Simulation summary

We ran r²SCAN+rVV10 on a free-standing (100) film of 6 cation layers cut from antipolar orthorhombic (Pbca) ZrO2 (indexed on a 10.1 × 5.3 × 5.1 Å cell, with 2 × (O added as a peroxide) on each face per 27 Å² cell) (remark: not checked against measurements) and found that its surface energy (mean of both faces, relative to the crystal and free O2 at 0 K) is 2.2 J/m², its energy relative to the bulk monoclinic (P21/c) phase and free O2 at 0 K is 640.7 meV per cation, its energy of the crystal that it was cut from relative to the bulk monoclinic (P21/c) phase is 21.0 meV per cation, its energy change from the bare film (per O added as a peroxide, taking up O2, negative if favorable) is 0.090 eV, its magnitude of the difference between its faces' vacuum levels is 0.00 eV and its change in ionisation energy from the bare film (from the bulk band edge, mean of both faces) is 1.66 eV. When a free-standing (010) film of 3 cation layers cut from monoclinic (P21/c) Hf0.5Zr0.5O2 (Hf and Zr in alternate planes, bare) is calculated with r²SCAN+rVV10 (remark: not checked against measurements; it may have no barrier to the lower form; only metastable), the surface energy (mean of both faces) is 2.4 J/m², the energy relative to the bulk monoclinic (P21/c) phase is 1317.1 meV per cation, the energy above the lowest structure found for this film is 242 meV per cation and the magnitude of the difference between its faces' vacuum levels is 0.37 eV. When a free-standing (001) film of 5 cation layers cut from monoclinic (P21/c) HfO2 (bare) is calculated with one-shot HSE06 on r²SCAN+rVV10 orbitals and geometries (remark: not checked against measurements), the surface energy (mean of both faces) is 1.6 J/m² and the energy relative to the bulk monoclinic (P21/c) phase is 530.3 meV per cation.